[r²SCAN with semicore states] amorphous InGaZnO4 cooled from the melt at 3 K/ps, O atom (bonded to 1 In and 2 Ga at 1.83 to 2.14 Å), defect-free, quenched sample 7 (remark: such values missed their lab check; a learned potential made the glass): ¹⁷O NMR quadrupolar coupling parameter C_Q = 5.60 MHz